Simulation summary

Bi (01-12) contact to 1L-PtSe2
functional: r2SCAN+rVV10
interlayer spacing at the contact: 3.113 Å

Ba6PdPt2Au in R3, Mössbauer hyperfine parameters of 197Au
functional: r²SCAN
quadrupole splitting ΔEQ of Au: -0.56 mm/s
zz component of the Au electric-field-gradient tensor in its principal axis system: -5.30 ×10²¹ V/m²
EFG asymmetry (Au): 0.00

SrYAgSe3 in Cmcm
functional: HSE06+SOC
σ/τ at zero doping and T = 900 K: 1.2e-05 ×10¹⁸ per Ω m s

barium metasilicate in P2_12_12_1, point defect N_O, 4a site at (0.18, 0.28, 0.54)
functional: r2SCAN with HSE06 band edges
E(+/0) - E_VBM: 0.88 eV